An O atom (bonded to 1 In, 1 Ga and 2 Zn at 1.95 to 2.10 Å) in amorphous-phase InGaZnO4 (defect-free, melt-quenched sample 1) was studied in HSE06 on r2SCAN geometries (remark: such values missed their lab check; a learned potential made the glass), where its ¹⁷O quadrupole coupling constant (C_Q) equals -1.98 MHz.